Computed values

With r²SCAN+rVV10, we obtain for the etch step (*O)3Si(OH) + HF(g) + H2O(g) → (*O)2SiF(OH) + *OH + H2O(g) (HF breaking the Si-O back bond, with H2O as the proton's relay) on amorphous SiO2 with a surface concentration of 1.4 free –OH sites/nm² (Si center with Si-O distances of 1.62, 1.63, 1.65 and 1.66 Å before reaction, 1.66 Å bond cleaved, 1.45 nm² simulation cell) (remark: one patch of a glass that a learned potential made; one site of one small amorphous model; the surface is metastable, as it has a lower form) a calculated electronic gap of the starting thin slab model, counting surface states of 5.79 eV and a calculated electronic band gap of the thin slab in the transition structure, with surface states included of 5.64 eV. Calculations on Pt3Ga (P4/mbm) (r²SCAN geometry) with LAK yield a ⟨v_F⟩ of 4.05 ×10⁵ m/s. With B2GP-PLYP-D3(BJ)//ωB97X-D3(BJ), we obtain for the gas-phase dissociative ionization e⁻ + RhCp(C2Me2)(CO) → RhCp(C2Me2)⁺ + CO + 2 e⁻ (C2Me2: 2-butyne) (remark: not checked against measurements) a thermochemical onset at 0 K of 8.38 eV. Calculations on LuMo6Se8 (R-3) (r2SCAN structure) with PBEsol + Boltzmann transport with a constant mean free path (remark: the same calculation in r2SCAN missed its lab check; the mean Hall coefficient's sign depends on the scattering that is assumed; so anisotropic that a polycrystal's value can lie far from the mean) yield a n_H(295 K) from the magnitude of the mean Hall coefficient of 1.39 ×10²² cm⁻³ and a Hall mobility per nm of mean free path at 295 K of 0.892 cm2/V·s.